r2SCAN+rVV10 gives the band of the antisymmetric C-H stretch of CH2 bonded to C and Ru (2 modes per cell) at the reacting site after the step Ru(dmbd)(CO)3 → Ru(dmbd)(CO)2* + CO* (dmbd = 2,3-dimethylbutadiene) on pristine W(110) (1.1 nm² per periodic cell) (remark: the product may have lower forms) an average length of the bonds undergoing the stretching vibration of 1.084 Å and a Cartesian force constant of the bonded pair projected onto the bond axis of 32.4 eV/Å².

r2SCAN+rVV10 predicts that the band of the O-H stretch of OH bonded to Si (2 modes per cell) at the reacting site after the step O-H* + O-Ru(C5H5)* → (O)2Ru* + CpH (earlier: RuCp2 binds at O-H and loses Cp as CpH) on amorphous SiO₂ surface with 4.1 OH groups per nm² (1.5 nm² per periodic cell) (remark: one small patch, and a learned potential made the glass; the product may have lower forms) has an average length of the bonds undergoing the stretching vibration of 0.960 Å and a Cartesian force constant of the bonded pair projected onto the bond axis of 50.8 eV/Å².

DFT-PBEsol gives the band of the Si-Cl stretch of Cl bonded to Si (one mode per cell) at the reacting site after the step SiMe3Cl → SiMe3* + Cl* on bare Si(100), with buckled dimers (p(2×2)) (1.2 nm² cell) (remark: the product may have lower forms) an average length of the bonds undergoing the stretching vibration of 2.097 Å.

rev-vdW-DF2 predicts that the band of the Mo-O stretch of O bonded to C and three Mo (the higher in wavenumber of 2 such; one mode per cell) at the reacting site before the step OMe* → O* + CH3* (earlier: OMe is adsorbed alone) on pristine Mo(110) (1.1 nm² per periodic cell) has an average length of the bonds undergoing the stretching vibration of 2.134 Å.

DFT-PBEsol predicts that the band of the symmetric In-C stretch of CH3 bonded to In (one mode per cell) at the reacting site after the step InMe3 → InMe2* + Me* on pristine Rh(111) (1.0 nm² per periodic cell) (remark: the product may have lower forms) has an average length of the bonds undergoing the stretching vibration of 2.191 Å.

DFT-PBEsol predicts that the band of the Hf-N stretch of N bonded to two C and Hf (mixed with the skeletal bend at N bonded to two C and Hf; one mode per cell) at the reacting site after the step N-Hf(NH2)(NMe2)2* + NH3 → N-Hf(NH2)2(NMe2)* + HNMe2 (earlier: Hf(NMe2)4 binds at N-H and loses NMe2 as HNMe2, then NH3 replaces the grafted group's NMe2 with NH2, releasing HNMe2) on (0001) surface of β-Si₃N₄ bearing 6.0 NH₂ and 6.0 NH per square nanometer (1.5 nm² per periodic cell) (remark: another conformer than in r2SCAN+rVV10; the product may have lower forms) has an average length of the bonds undergoing the stretching vibration of 2.052 Å.

DFT-PBEsol predicts that the band of the C-H stretch of CH bonded to two C and Ru (4 modes per cell) at the reacting site before the step C5H5* + H* → CpH (earlier: CpH dissociates at a bond to H) on pristine Ru(0001) (1.0 nm² per periodic cell) has an average length of the bonds undergoing the stretching vibration of 1.094 Å.

r2SCAN+rVV10 predicts that the band of the symmetric Si-C stretch of CH3 bonded to Si (one mode per cell) at the reacting site after the step SiMe3(NMe2) → SiMe3* + NMe2* on bare (10-10) facet of GaN (1.0 nm² per periodic cell) (remark: the product may have lower forms) has an average length of the bonds undergoing the stretching vibration of 1.893 Å and a Cartesian force constant of the bonded pair projected onto the bond axis of 13.0 eV/Å².

DFT-PBEsol predicts that the band of the La-O stretch of O bonded to La and Mo (mixed with the antisymmetric La-O stretch of O bonded to three La and Mo; the lower in wavenumber of 2 such; 2 modes per cell) at the reacting site after the step MoO2Cl2 → MoO2Cl* + Cl* on bare hexagonal La2O3(0001) (1.2 nm² cell) (remark: the product may have lower forms) has an average length of the bonds undergoing the stretching vibration of 2.394 Å.

r2SCAN+rVV10 gives the band of the Ti-O stretch of OH bonded to Ti (mixed with the bend of OH bonded to Ti; torsion of OH bonded to Ti; the higher in wavenumber of 2 such; 4 modes per cell) on hydroxylated anatase TiO₂(001), with 4.7 terminal OH per nm² (1.3 nm² per periodic cell) (remark: the real surface's full reconstruction is left out) an average length of the bonds undergoing the stretching vibration of 1.770 Å, a Cartesian force constant of the bonded pair projected onto the bond axis of 23.0 eV/Å² and a participation of the named motion in the band of 58 %.

rev-vdW-DF2 predicts that the band of the Si-H stretch of SiH2 bonded to two O (the higher in wavenumber of 2 such; one mode per cell) at the reacting site after the step O-H* + O-SiH2(NHtBu)* → (O)2SiH2* + tBuNH2 (earlier: SiH2(NHtBu)2 binds at O-H and loses NHtBu as tBuNH2) on amorphous InGaZnO₄ surface with 6.9 OH groups per nm² (1.2 nm² per periodic cell) (remark: one small patch, and a learned potential made the glass; the product may have lower forms) has an average length of the bonds undergoing the stretching vibration of 1.493 Å.

rev-vdW-DF2 predicts that the band of the antisymmetric Hf-O stretch of O bonded to three Hf (mixed with the skeletal bend at Hf bonded to Cl and four O; Hf-O stretch of O bonded to two Hf; the 2nd highest in wavenumber of 3 such; one mode per cell) at the reacting site after the step O-H* + (O)2HfCl2* → (O)3HfCl* + HCl (earlier: HfCl4 binds at O-H and loses Cl as HCl, then the grafted group loses Cl as HCl to another O-H; one surface proton had also moved) on hydroxylated monoclinic HfO₂(001) slab carrying 7.6 bridging OH groups per square nanometer (1.1 nm² per periodic cell) (remark: the product may have lower forms) has an average length of the bonds undergoing the stretching vibration of 2.097 Å.

rev-vdW-DF2 predicts that the band of the antisymmetric N-C stretch of CH3 bonded to N (mixed with the rock of CH3 bonded to N; the higher in wavenumber of 2 such; 4 modes per cell) at the reacting site after the step Hf(NMe2)4 → Hf(NMe2)3* + NMe2* on adsorbate-free Ge(100) with tilted dimers in a p(2×2) arrangement (1.3 nm² per periodic cell) (remark: the product may have lower forms) has an average length of the bonds undergoing the stretching vibration of 1.458 Å.

DFT-PBEsol gives the band of the antisymmetric C-H stretch of CH3 bonded to Si (the higher in wavenumber of 2 such; 2 modes per cell) at the reacting site after the step O-H* + O-SiMe2(NMe2)* → (O)2SiMe2* + HNMe2 (earlier: SiMe2(NMe2)2 binds at O-H and loses NMe2 as HNMe2) on hydroxylated α-Al₂O₃(0001) surface with 15.3 bridging OH groups per nm² (1.4 nm² per periodic cell) (remark: the product may have lower forms) an average length of the bonds undergoing the stretching vibration of 1.099 Å.

r2SCAN+rVV10 gives the band of the Ir-C stretch of CH3 bonded to Ir (one mode per cell) at the reacting site before the step Me* + H* → CH4 (earlier: CH4 dissociates at a bond to H) on pristine Ir(111) (1.0 nm² per periodic cell) an average length of the bonds undergoing the stretching vibration of 2.117 Å and a Cartesian force constant of the bonded pair projected onto the bond axis of 7.7 eV/Å².

rev-vdW-DF2 predicts that the band of the antisymmetric Zr-O stretch of O bonded to Hf and three Zr (mixed with the Zr-O stretch of O bonded to Hf and two Zr; one mode per cell) at the reacting site after the step HfCl3* → HfCl2* + Cl* (earlier: HfCl4 dissociates at its bond to Cl) on (-111)-oriented monoclinic ZrO₂ with a bare surface (1.3 nm² per periodic cell) (remark: the product may have lower forms) has an average length of the bonds undergoing the stretching vibration of 2.348 Å.